Calculated properties

Calculations on monoclinic LaScSi₂O₇ [C2] with MACE-MPA-0 (machine-learned potential) yield a formation energy of -3.3 eV/atom.

Calculations on Ti2NbCN2 [Immm] with DFT-PBEsol yield a formation energy of -1.5 eV/atom.

With DFT-PBEsol, we obtain for tetragonal SnSi₅Ge₆ [P4̄m2] (remark: doubtful: it includes the strain energy of another functional's geometry) a formation energy of 0.1 eV/atom.

Calculations on rhombohedral ordered InTe₀.₅Se₀.₅ [R3m] with PBE+D3(BJ) yield a formation energy of -0.4 eV/atom.

Calculations on K3LiNb4O12 [R3m] with MACE-MPA-0 (machine-learned potential) yield a formation energy of -2.6 eV/atom.

Calculations on TiPtSi2 [Pmn21] with DFT-PBE (remark: doubtful: it includes the strain energy of another functional's geometry) yield a formation energy of -0.6 eV/atom.

Calculations on orthorhombic ordered Sn₀.₁₂₅Si₀.₃₇₅Ge₀.₅ [Amm2] with DFT (LDA) yield a formation energy of 0.1 eV/atom.

With DFT-PBEsol, we obtain for monoclinic In₂Ga₂AlAs₅ [Cm] a formation energy of -0.3 eV/atom.

With MACE-MPA-0 (machine-learned potential), we obtain for orthorhombic FeCoNi [Imm2] a formation energy of 0.0 eV/atom.

With r²SCAN+rVV10, we obtain for orthorhombic WHf₂ReSe₈ [Pmm2] (remark: doubtful: it includes the strain energy of another functional's geometry) a formation energy of -0.8 eV/atom.

With PBE+D3(BJ), we obtain for an ultrathin sheet of stage-2 lithiated graphite (LiC₁₂) (layer count 1) a formation energy of 0.0 eV/atom.

Calculations on orthorhombic NiCu₂ [Immm] with WC yield a formation energy of 0.0 eV/atom.

With revPBE, we obtain for monoclinic Ga₃AlP₂As₂ [Cm] (remark: doubtful: it includes the strain energy of another functional's geometry) a formation energy of -0.4 eV/atom.

Calculations on trigonal ordered Ga₀.₇₅Al₀.₂₅N [P3m1] with AM05 (remark: doubtful: it includes the strain energy of another functional's geometry) yield a formation energy of -0.9 eV/atom.

Calculations on rhombohedral Sb₂Se₂Te [R3m] with DFT (LDA) (remark: doubtful: it includes the strain energy of another functional's geometry) yield a formation energy of -0.2 eV/atom.

With DFT-PBEsol, we obtain for monoclinic K₂NaTaNb₂O₉ [Pm] a formation energy of -2.7 eV/atom.

Calculations on HfZrRu2Sb2 [R3m] with DFT-PBEsol yield a formation energy of -0.5 eV/atom.

Calculations on monoclinic Bi₂As₂Se₃Te₃ [Pm] with DFT (LDA) (remark: doubtful: it includes the strain energy of another functional's geometry) yield a formation energy of -0.1 eV/atom.

Calculations on hexagonal BaGa₅ [P6/mmm] with PET-OMAD-S (machine-learned potential) yield a formation energy of -0.3 eV/atom.

With PET-MAD-S 1.6 (machine-learned potential), we obtain for tetragonal TiRuGe [P4/nmm] a formation energy of -0.6 eV/atom.

With DFT (r2SCAN), we obtain for monoclinic Co₈IrAg₂Cu [Pm] (remark: doubtful: it includes the strain energy of another functional's geometry) a formation energy of 0.2 eV/atom.

With PBE+D3(BJ), we obtain for a sheet of Hf3ZrSSe7 [Cm] (1 layer) a formation energy of -1.3 eV/atom.

With DFT (r2SCAN), we obtain for cubic TaW₃C₄ [Pm3̄m] a formation energy of 0.0 eV/atom.

Calculations on monoclinic Sb₄SeS₃Te₂ [Pm] with DFT (LDA) (remark: doubtful: it includes the strain energy of another functional's geometry) yield a formation energy of -0.2 eV/atom.